rev-vdW-DF2 gives Sn2SeSC2N2F2 (space group Pmn21) a mixing energy relative to SnSCNF and SnSeCNF in the Pnma structure of 0.342 meV/atom.
PET-MAD-S 1.6 (machine-learned potential) predicts that Sn4SeS3C4N4F4 (space group Pm) (remark: doubtful: it includes the strain energy of another functional's geometry) has a mixing energy relative to SnSCNF and SnSeCNF in the Pnma structure of -0.009 meV/atom.